(0001)-oriented Ni3Te4 surface (space group #164), slab: large by DFT-r2SCAN → E_ads(O) from r2SCAN 1.71 eV, OOH adsorption energy using the regularized-restored SCAN (r²SCAN) functional 4.49 eV, E_ads(O) − E_ads(OOH) (r²SCAN) -2.77 eV
(100)-oriented AgS2 surface (space group #205), slab: large by DFT-r2SCAN → E_ads(O) from r2SCAN 1.42 eV, OH adsorption energy using the regularized-restored SCAN (r²SCAN) functional 0.96 eV, E_ads(O) − E_ads(OH) (r²SCAN) 0.45 eV